Simulation summary

rev-vdW-DF2 run on the reaction Ru(EtCp)* → Ru* + (EtCp)* on Al/Ru-terminated RuAl(110) (remark: DFT didn't follow the whole path) finished: breaking Ru-C bond distance at the TS = 2.27 Å, magnitude of the imaginary frequency at the transition state in the rigid-slab approximation = 64 1/cm, net Bader charge of the adsorbate at the transition state = -0.76 e, ZPE difference between transition state and initial state = -0.06 eV